We ran HSE06 on a (10-11)-oriented surface of α-B (space group No. 166) (outermost layer B, subsurface B and 2 B, from the bulk band edges) and found that its E_vac − E_VBM is 5.12 eV. When a (210)-oriented surface of MgHg3Se4 (space group No. 215) (outermost layer Hg (out of MgHg), subsurface a half-occupied layer of Se, a half-occupied layer of Hg and 2 Se, from the bulk band edges) is calculated with r2SCAN+rVV10, the E_vac − E_VBM is 5.65 eV. We ran r²SCAN on the (011) surface of Ba3Pt4In4 (space group Immm) (ending in Ba over In and Pt) and found that its work function Φ is 2.45 eV. When Ga_Zr-Al_Zr in baddeleyite (ZrO2) is calculated with HSE06, the E_b (isolated defects minus complex) for Al_Zr^{×} + Ga_Zr^{×} → (Al_Zr–Ga_Zr)^{×} is 1.72 eV and the E_b (isolated defects minus complex) for Al_Zr′ + Ga_Zr′ → (Al_Zr–Ga_Zr)′′ is 0.11 eV.